DFT results

formula  case  functional  remark  initial-state In 1s binding-energy shift (relative to its element's mean in the defect-free film) [eV]  initial-state In 1s binding-energy shift (relative to the same atom without the defect) [eV]
a-InGaZnO4 at a low density of 4.75 g/cm³  In atom (bonded to 5 O; to 6 O without the defect; 2.46 Å from the defect) at interstitial H (charge +1; as a hydroxyl; nearest metals Zn at 2.4 Å, In at 2.5 Å, Zn at 2.8 Å, Zn at 2.9 Å and Ga at 3.2 Å)  DFT-r2SCAN  not checked against measurements; a learned potential made the glass; includes a lasting rearrangement of the glass; without the cell's charged background, about 0.2 eV higher per unit of positive charge; with the core hole its sign may differ  0.30  0.02